{"formula": "ordered Ge0.25Si0.75O2", "sg": "#12", "case": "under biaxial strain of -1% in the (100) plane", "xc": "PBEsol", "calculated band gap [eV]": 4.05}
{"formula": "Mg4Bi2BrCl", "sg": "#10", "xc": "PBE+D3", "remark": "doubtful: the cells may differ in a second way, such as a distortion that only some of them made, so their differences needn't come from the stated change", "calculated band gap [eV]": 0.61}